{"compound": "the transition state in the aqueous cleavage of the Si-Br bond of Si(SiH3)3-Br (a cluster model of silicon after a halogen's etch) by acid hydrolysis with H3O⁺", "system": "no further explicit waters, etchant at 1 mol/L, direct path with no adduct; at this point: Si-O forms, Si-Br breaks and H transfer", "method": "ωB97M-V/SMD//B3LYP-D4", "Si-Br Wiberg bond order (bond to the leaving group)": 0.12, "IAO net charge q(Si) of the central atom [e]": 0.30, "IAO atomic charge on the departing Br atom [e]": -0.55, "Wiberg bond index (WBI) for the incipient Si–O bond": 0.15}